First-principles data

Q: What does DFT-HSE06 give for an As atom occupying a Se lattice site in orthorhombic Cd2HgS2Se [Imm2] (1 of 5 replaced) (remark: doubtful: it includes the strain energy of another functional's geometry)?
A: The ΔE_sub is 2.1 eV.

Task: estimate the DFT-PBEsol result for a S atom occupying a Te lattice site in tetragonal Rb2TeCl2Br4 [I4/m] (1 of 4 replaced).
Answer: a 7.426 Å, unit-cell edge length c 10.42 Å, ⟨d_NN⟩ (dopant site, 6-fold coordination) 2.430 Å and change in cell volume per atom -2.617 %

Task: estimate the r2SCAN+SOC result for the (10-10) surface of Sc3AsS2 [P-3m1] (12.9 Å film).
Answer: electronic density of states near the Fermi level (within about 0.2 eV) 0.446 states/eV per atom

Q: What does DFT-r2SCAN give for monoclinic Zr3US4Se4 [Pm]?
A: The E_f is -1.6 eV/atom.

Q: What does DFT-r2SCAN give for a neutral O interstitial defect in tetragonal CdZnSnSe4 [I-4] (35-atom supercell, referenced to the pure elements)?
A: The E_f is -0.2 eV.

Q: What does DFT-r2SCAN give for a neutral B interstitial in monoclinic Ga2AlB3As6 [Cm] (48-atom supercell, referenced to the pure elements)?
A: The E_f is 2.9 eV.

Task: estimate the SOGGA result for Ti4CoZn3 [P4/mmm] (remark: doubtful: it includes the strain energy of another functional's geometry).
Answer: E_f -0.2 eV/atom

Task: estimate the DFT-HSE06 result for neutral antisite Se on the Te sublattice (site 4 of 6) in a sheet of Bi5SbSe3Te6 (30-atom host supercell).
Answer: thickness d from the bottommost to the topmost atom 7.425 Å, mean outward relaxation of the nearest neighbours around the defect -0.033 Å and displacement d_max of the most displaced host atom 0.059 Å